Calculated properties

bare Ru(0001) surface, reaction [C6H6N]* + CoCp2 → C5H5* + [C6H6N]Co(C5H5)* (CoCp2 = bis(cyclopentadienyl)cobalt) at a full inhibitor layer of aniline (bound by aniline → C6H6N* + ½ H2; 1.9 per nm²), 1.57 nm² cell, gas at 10 Pa by transition-state theory on r²SCAN+rVV10 (remark: not checked against measurements; with estimated vibrations) -> log10 of the prefactor of the reaction from the adsorbed state in s⁻¹ (250 °C) 11.7, log10 of the rate constant of the reaction from the adsorbed state in s⁻¹ (250 °C) 9.4